Computed values

With vdW-DF2, we obtain for HNEt2 adsorbed on TiN(111), with a full layer of NH in the places of the next N (coverage 1.08 per nm², intact) (remark: not checked against measurements; an idealized termination) an adsorption energy (negative if bound) of -0.46 eV. With HSE06 on r2SCAN+rVV10 geometries, we obtain for wurtzite AlN co-doped with Ca (16.7% of cation sites) and Hf (16.7% of cation sites) ((0001) film at 0% biaxial strain, one quasi-random Al32Ca8Hf8N48 cell) (remark: this method missed its lab check) a calculated band gap (counting any defect levels) of 2.94 eV. With HSE06 on r2SCAN geometries, we obtain for an H atom (neighbours Zn at 1.69 Å (which has 4 O), In at 1.94 Å (5 O); nearest O at 2.39 and 2.48 Å) at an O vacancy holding one H (charge 0; as H on metal; the missing O was bonded to 1 In, 1 Ga and 1 Zn; nearest metals Zn at 1.7 Å, In at 2.1 Å, Ga at 2.5 Å, Zn at 3.2 Å and Zn at 3.5 Å) in amorphous InGaZnO4 (cooled at 270 K/ps) (remark: a learned potential made the glass; this form is never the stable one in HSE06) a net s spin on the atom (in its PAW sphere) of 0.002 electrons. With rev-vdW-DF2, we obtain for monoclinic copper difluoride (space group P21/c) (remark: not checked against measurements; open d shells are described poorly without a U) a harmonic enthalpy of formation at 298 K (from solid Cu and F2 gas at 1 bar) of -1.576 eV/atom. Calculations on a shorted metal-ferroelectric-metal structure of Pca2_1 Hf0.5Zr0.5O2(111) with Ru(0001) as top and bottom electrodes (6 cation planes thick, ordered alloy, hcp Ru strained to fit the film, abrupt single-domain model, polarization counted from cubic fluorite, with 1 O added for each outermost cation at its top interface, polarized away from the top interface) with PBEsol on r2SCAN+rVV10 geometries (remark: not checked against measurements) yield an out-of-plane electric field in the film (negative if it opposes the polarization) of -3.2 MV/cm. Calculations on the gas-phase electron-impact dissociative ionization Re(NH2) + e⁻ → NH2⁺ + Re + 2e⁻ with B2GP-PLYP-D3(BJ)//ωB97X-D3(BJ) (remark: not checked against measurements) yield a thermochemical threshold energy at 0 K of 13.74 eV. With harmonic transition-state theory on RPBE//rev-vdW-DF2, we obtain for the reaction HCN* → CH* + N* on Al-terminated θ-CuAl2(001) (remark: the surface itself rearranges) a log10 of the forward rate constant in s⁻¹ (200 °C) of 2.9, a log10 of the forward rate constant in s⁻¹ (300 °C) of 4.7 and a log10 of the forward rate constant in s⁻¹ (400 °C) of 6.0. With RPBE, we obtain for the Σ57 (227)[1-10] symmetric tilt grain boundary in fcc Al (remark: the same calculation in r2SCAN missed its lab check) a grain boundary energy of 0.349 J/m². Calculations on H2 on the bare rhodium (111) surface (coverage 1.01 per nm², reacted: split into 2 × H (on Rh), 1 H-H bond opened) with rev-vdW-DF2 (remark: the same calculation in r2SCAN+rVV10 missed its lab check; other products may be lower) yield a reactive adsorption energy from the gas (negative if exothermic) of -1.03 eV. With scalar-relativistic r2SCAN, we obtain for an isolated pair of neutral Zn and I atoms (lowest electronic state found, spin-unrestricted) a net number of unpaired spins (0.7 Å apart) of 1, a net number of unpaired spins (0.8 Å apart) of 1, a net number of unpaired spins (0.9 Å apart) of 1, a net number of unpaired spins (1 Å apart) of 1, a net number of unpaired spins (1.1 Å apart) of 1 and a net number of unpaired spins (1.2 Å apart) of 1. Calculations on a neutral Kr atom interacting with a neutral Ag atom in vacuum (lowest electronic state found, head-on collision, by centre-of-mass energy) with scalar-relativistic MP2 (remark: not checked against measurements) yield a distance of closest approach (at 1 eV) of 2.290 Å, a distance of closest approach (at 3 eV) of 2.000 Å, a distance of closest approach (at 10 eV) of 1.701 Å, a distance of closest approach (at 30 eV) of 1.433 Å, a distance of closest approach (at 100 eV) of 1.147 Å and a distance of closest approach (at 300 eV) of 0.911 Å. With RPBE//rev-vdW-DF2, we obtain for the reaction iPr-dad* → CH3CH(CH3)NCHCNCH(CH3)CH3* + H* on Co/Si-terminated CoSi(100) (iPr-dad: 1,4-diisopropyl-1,4-diazabutadiene) an activation barrier from the adsorbed reactant of 0.59 eV and an energy of the transition state relative to the gas-phase reactant of 0.06 eV.